Simulation summary

Compound	Symmetry	System	Theory	Remark	Result
zirconium	P6$_3$/mmc, no. 194	B hopping between interstitial positions, in the fastest direction, within the (001) plane	PBEsol + harmonic transition-state theory on rescaled r2SCAN geometries and vibrations	the same calculation in r2SCAN missed its lab check on diffusivities	common logarithm of the diffusion constant in m² s⁻¹ at 100 °C -22.4; common logarithm of the diffusion constant in m² s⁻¹ at 400 °C -14.9; common logarithm of the diffusion constant in m² s⁻¹ at 800 °C -11.4; diffusion activation energy Q (from the slope of the Arrhenius plot at 400 °C) 1.24 eV; log10 D$_0$ (D$_0$ in m²/s, T = 400 °C) -5.6
hafnium carbide	Fm-3m, no. 225	Ga replacing C, rich limits set by the pure elements or spontaneous vacancies, ignoring other compounds	PBEsol on r2SCAN geometries	not checked against measurements	heat of solution of bulk gallium at the Hf-rich limit 2.46 eV; heat of solution of bulk gallium at the C-rich limit 3.68 eV